Calculated properties

formula  space group  experiment  theory  remark  result
KCaBr3  Cmcm  -  HSE06 hybrid DFT  -  computed band-gap energy 5.71 eV
ZrNb<sub>2</sub>B<sub>6</sub>  P6/mmm  -  r2SCAN meta-GGA  -  net spin moment 0.00 Bohr magnetons per atom
LiBaNiGe  P2<sub>1</sub>/m  -  DFT (PBE)  -  ΔH<sub>f</sub> -0.38 eV per atom
KLi3O2  P-3m1  -  r²SCAN+rVV10  -  atomic volume 10.3 Å^3/atom
La<sub>2</sub>MgPd<sub>2</sub>(201) slab  P4/mbm  -  r2SCAN meta-GGA  -  specific surface energy 0.91 J m-2
Pb<sub>2</sub>Ti<sub>7</sub>SnO<sub>20</sub>  P2/c  -  r²SCAN+rVV10  -  atomic volume 10.9 Å^3/atom
K<sub>2</sub>HfI<sub>6</sub>  P-3  -  rev-vdW-DF2  -  atomic volume 41.1 Å^3/atom
KPbLaF<sub>6</sub>  Imm2  -  r2SCAN meta-GGA  -  net spin moment 0.00 Bohr magnetons per atom
SrCuSF  P4/nmm  -  r2SCAN meta-GGA  -  net spin moment 0.00 Bohr magnetons per atom
lithium-doped CuI with a dopant concentration of 10^15 cm⁻³, grown at 280 °C and anion share 1  -  -  HSE (33% exact exchange) defect energies with mass action  an upper limit  log10 of the compensating charge density in cm⁻³ 12
SrSc2Cu7  R-3m  -  r2SCAN meta-GGA  -  ΔH<sub>f</sub> -0.08 eV per atom
ThGe<sub>2</sub>  Cmcm  density 8.66 g/cm³ (ZrSi2 type, X-ray)  r2SCAN meta-GGA  -  crystal density 8.86 g/cc; signed distance to the hull of all other phases (positive above) 23 meV per atom; energy of cohesion 5.22 eV per atom; DOS at E<sub>F</sub> 0.33 per eV per atom
NaRa<sub>3</sub>SbO<sub>6</sub>  Cmcm  -  r2SCAN meta-GGA  -  ΔH<sub>f</sub> -2.31 eV per atom
wurtzite ZnO  P63mc  density 5606 kg/m³ (hexagonal, 293 K), cohesive energy 174 kcal/mol  r2SCAN meta-GGA  -  crystal density 5.72 g/cc; signed distance to the hull of all other phases (positive above) -971 meV per atom; energy of cohesion 3.79 eV per atom
β-K2SO4-type Cs<sub>2</sub>ZnCl<sub>4</sub>  -  formation enthalpy -1340.5 kJ/mol (298.2 K, solution calorimetry)  r2SCAN meta-GGA  -  ΔH<sub>f</sub> -1.99 eV per atom
Pd<sub>4</sub>As<sub>3</sub>Se<sub>5</sub>  R3  -  r2SCAN meta-GGA  -  atomic volume 19.6 Å^3/atom
AcPt2Ge2  I4/mmm  -  r2SCAN meta-GGA  -  ΔH<sub>f</sub> -0.95 eV per atom
Cs<sub>4</sub>PbCl<sub>6</sub>  R-3c  -  r²SCAN+rVV10  -  net spin moment 0.00 Bohr magnetons per atom
CrOBr  Pmmn  -  r²SCAN+U+rVV10  -  E<sub>exf</sub> per unit area 16.3 meV/Å²
CsBePS<sub>4</sub>  I-4  -  r²SCAN+rVV10  -  ΔH<sub>f</sub> -0.97 eV per atom
4H-SiC:Al ([Al] = 10^20 cm⁻³, growth temperature 2000 °C, anion share 1)  -  -  HSE06 defect energies in mass action  -  log10 hole carrier concentration (cm-3) 18.92; supersaturation in energy terms -0.0652 eV
beryllium-doped BAs with a dopant concentration of 10^19.25 cm⁻³, grown at 900 °C and anion share 1  -  -  VASP (PBEsol with hybrid band edges)  an upper limit  log10 of the compensating charge density in cm⁻³ 12
RbSrCl3  Pnma, orthorhombic  -  r²SCAN+rVV10  -  net spin moment 0.00 Bohr magnetons per atom
Si(111) surface with 2/3 ML of H and 1/3 ML of Cl at a strain of −1%  -  -  Ours   (LDA)  -  energy change upon grafting -0.245 eV per site; ionization energy I 5.18 eV; electron affinity 4.80 eV
Tl<sub>2</sub>Zn<sub>3</sub>Se<sub>2</sub>S<sub>2</sub>  P-4m2  -  r²SCAN+rVV10  -  crystal density 6.55 g/cc; signed distance to the hull of all other phases (positive above) 42 meV per atom; energy of cohesion 3.08 eV per atom
cubic K<sub>2</sub>Sn<sub>2</sub>O<sub>3</sub>  -  -  HSE06 hybrid DFT  -  computed band-gap energy 1.85 eV
BeNiF6  R-3  -  r²SCAN+rVV10  -  ΔH<sub>f</sub> -2.28 eV per atom
TlMgIO<sub>6</sub>  P312  -  r2SCAN meta-GGA  -  atomic volume 12.1 Å^3/atom
Ni<sub>4</sub>SiP(10-11) slab  P-6  -  RPBE  -  E<sub>ads</sub>(H) from RPBE -0.53 eV
Ba2ScAuSi2  P-4m2  -  r²SCAN+rVV10  -  net spin moment 0.00 Bohr magnetons per atom
KAgCa<sub>2</sub>Cl<sub>6</sub>  Pmc2<sub>1</sub>  -  r²SCAN+rVV10  -  crystal density 2.81 g/cc; signed distance to the hull of all other phases (positive above) 31 meV per atom; energy of cohesion 3.90 eV per atom
YTeCl  P2<sub>1</sub>/m  -  vdW-DF-cx  -  net spin moment 0.00 Bohr magnetons per atom